At the ωB97M-V//ωB97X-D3(BJ) level, the gas-phase dissociation V(SH)3⁻ → V(SH)2 + SH⁻ (remark: not checked against measurements) shows a fragmentation energy at 0 K of 3.06 eV. At the ωB97M-V//ωB97X-D3(BJ) level, the gas-phase dissociation MoCl2(PMe3)⁺ → MoCl2⁺ + PMe3 (remark: not checked against measurements) shows a fragmentation energy at 0 K of 3.57 eV. According to ωB97M-V//ωB97X-D3(BJ), the gas-phase dissociation TaCl5(AsH3)⁻ → TaCl4(AsH3)⁻ + Cl (remark: not checked against measurements) has a fragmentation energy at 0 K of 4.14 eV. At the ωB97M-V//ωB97X-D3(BJ) level, the gas-phase dissociation IrCp(SMe2)⁺ → Ir(SMe2)⁺ + Cp (remark: not checked against measurements) shows a fragmentation energy at 0 K of 4.35 eV. At the ωB97M-V//ωB97X-D3(BJ) level, the gas-phase dissociation Mo(O)EtCl⁺ → MoOCl + C2H5⁺ (remark: not checked against measurements) shows a fragmentation energy at 0 K of 3.05 eV. At the ωB97M-V//ωB97X-D3(BJ) level, the gas-phase dissociation CoCp(NH3)⁺ → CoCp⁺ + NH3 (remark: not checked against measurements) shows a fragmentation energy at 0 K of 2.25 eV. According to ωB97M-V//ωB97X-D3(BJ), the gas-phase dissociation VO(NH2)2⁺ → V(NH2)2⁺ + O (remark: not checked against measurements; unsure, as CCSD(T) disagrees) has a fragmentation energy at 0 K of 5.33 eV. According to ωB97M-V//ωB97X-D3(BJ), the gas-phase dissociation SnMe(OMe)2⁺ → Sn(OMe)2⁺ (rearranged) + CH3 (remark: not checked against measurements) has a fragmentation energy at 0 K of 2.12 eV. According to ωB97M-V//ωB97X-D3(BJ), the gas-phase dissociation Ti(NH2)(NMe2)⁺ → Ti(NMe2) + NH2⁺ (remark: not checked against measurements; a ground state's spin is unsure) has a fragmentation energy at 0 K of 9.17 eV. At the ωB97M-V//ωB97X-D3(BJ) level, the gas-phase dissociation SiMe3(NHSiMe3)⁺ → SiMe2(NHSiMe3)⁺ + CH3 (remark: not checked against measurements) shows a fragmentation energy at 0 K of 1.03 eV. At the ωB97M-V//ωB97X-D3(BJ) level, the gas-phase dissociation CuCp(CNMe)⁺ → CuCp + CNMe⁺ (CNMe: methyl isocyanide) (remark: not checked against measurements) shows a fragmentation energy at 0 K of 6.52 eV. At the ωB97M-V//ωB97X-D3(BJ) level, the unimolecular decomposition WI5⁻ → I⁻ + WI4 in vacuum (remark: not checked against measurements) shows a fragmentation energy at 0 K of 1.99 eV. At the ωB97M-V//ωB97X-D3(BJ) level, bond cleavage in gaseous AsI3⁻ yielding AsI2⁻ and a neutral I atom (remark: not checked against measurements; a ground state's spin is unsure) shows a fragmentation energy at 0 K of 1.88 eV. According to ωB97M-V//ωB97X-D3(BJ), the gas-phase dissociation NiCpF⁺ → NiF + Cp⁺ (remark: not checked against measurements; spin-contaminated) has a fragmentation energy at 0 K of 3.13 eV. At the ωB97M-V//ωB97X-D3(BJ) level, NH2 elimination from gaseous WO(NH2)⁺ yielding WO⁺ (remark: not checked against measurements; a ground state's spin is unsure) shows a fragmentation energy at 0 K of 4.21 eV. According to ωB97M-V//ωB97X-D3(BJ), the gas-phase dissociation AcOnBu⁺ (rearranged) → CH3CH2CH2CHOC(O)CH3 + H⁺ (parent molecule: butyl acetate) (remark: not checked against measurements) has a fragmentation energy at 0 K of 8.69 eV. At the ωB97M-V//ωB97X-D3(BJ) level, the unimolecular decomposition MoBr(CO)2⁻ → Br⁻ + Mo(CO)2 in vacuum (remark: not checked against measurements; a ground state's spin is unsure) shows a fragmentation energy at 0 K of 2.90 eV. At the ωB97M-V//ωB97X-D3(BJ) level, the gas-phase dissociation Se(vinyl)⁺ (rearranged) → Se⁺ + C2H3 (remark: not checked against measurements; a ground state's spin is unsure) shows a fragmentation energy at 0 K of 4.36 eV. According to ωB97M-V//ωB97X-D3(BJ), the gas-phase dissociation SiH2(NSi2H6)⁻ → SiH(NSi2H6)⁻ + H (remark: not checked against measurements) has a fragmentation energy at 0 K of 3.29 eV. At the ωB97M-V//ωB97X-D3(BJ) level, the gas-phase dissociation TeMeCl⁻ → TeCl + CH3⁻ (remark: not checked against measurements) shows a fragmentation energy at 0 K of 3.64 eV. According to ωB97M-V//ωB97X-D3(BJ), the gas-phase dissociation AlCl2(OEt)⁺ → AlCl(OEt)⁺ + Cl (remark: not checked against measurements) has a fragmentation energy at 0 K of 2.18 eV. At the ωB97M-V//ωB97X-D3(BJ) level, OCH3 elimination from gaseous CHF2OCH3⁺ yielding CHF2⁺ (parent molecule: difluoromethyl methyl ether) (remark: not checked against measurements) shows a fragmentation energy at 0 K of 1.92 eV. At the ωB97M-V//ωB97X-D3(BJ) level, the gas-phase dissociation GaCl3(PH3)⁺ (in loosely held pieces) → GaCl3 + PH3⁺ (remark: not checked against measurements; DFT may falsely share the charge between the ion's pieces) shows a fragmentation energy at 0 K of 0.71 eV. According to ωB97M-V//ωB97X-D3(BJ), bond cleavage in gaseous TiCl3(NC4H8)⁻ yielding TiCl2(NC4H8)⁻ and a neutral Cl atom (ligand: pyrrolidino) (remark: not checked against measurements) has a fragmentation energy at 0 K of 4.99 eV.